r2SCAN+rVV10 run on C2H5AgN2O5 in P21/c finished: electron density of states mass = 2.4 m_e, effective density of conduction states at 300 K = 9.2e+19 per cm³, distance to the next conduction band = 0.00 eV, hole mass = 3.2 m_e, hole density of states mass = 6.0 m_e, effective density of valence states at 300 K = 3.7e+20 per cm³